Simulation summary

According to DFT (r2SCAN), Sr₂Pt₃Zn₆ (P-62m, No. 189) has a ΔHf of -0.55 eV per atom.
According to vdW-DF-cx, the Ca₂LaY (110) surface (P4mm, No. 99) (film thickness 5.3 Å) has a calculated bandgap energy of 0.00 eV.
At the hybrid DFT (HSE06) level, the La₄HfAs₅ (100) surface (I4, No. 79) (film thickness 9.4 Å) shows a calculated bandgap energy of 0.00 eV.
At the hybrid DFT (HSE06) level, the (101) surface of K2OsO2Cl4 (I4/mmm) (10.8 Å film) shows an electron affinity of 3.81 eV.